amorphous Al$_2$O$_3$ with an amorphous ZrO$_2$ overlayer, O atom (bonded to 4 Zr at 2.18 to 2.44 Å; 4.6 Å from the defect's centre; 5.4 Å into the amorphous ZrO2 from the other interface) at an O vacancy (charge +1; spin moment 1 μB; 5.6 Å into the amorphous ZrO2 from the interface) in a stack; PBEsol ΔSCF on HSE06 geometries (remark: atoms' shifts narrowly missed their lab check; one small model of the interface; includes a wider rearrangement of the stack); contribution of initial-state effects to the oxygen 1s XPS shift compared with the same atom without the defect 0.10 eV; final-state contribution to the O 1s core-level shift relative to the same atom without the defect -0.01 eV
pristine Rh(111), O atom (bonded to N) of intact adsorbed Co(CO)3(NO), surface coverage 1.01 nm⁻²; r2SCAN ΔSCF on r2SCAN+rVV10 geometries (remark: not checked against measurements; at best metastable, as a reacted form is lower); O 1s BE shift, initial-state part (adsorbate-free surface WF added, reference: O bonded to N in gas-phase Co(CO)$_3$(NO)) 0.35 eV
bare Mo(110), O atom (bonded to C and Hf) of intact adsorbed Hf(OiPr)4, coverage 0.65 per nm²; r2SCAN ΔSCF on r2SCAN+rVV10 geometries (remark: not checked against measurements); initial-state part of the O 1s shift (relative to O bonded to C and Hf in gaseous Hf(OiPr)4, after adding the adsorbate-free surface's work function) 1.44 eV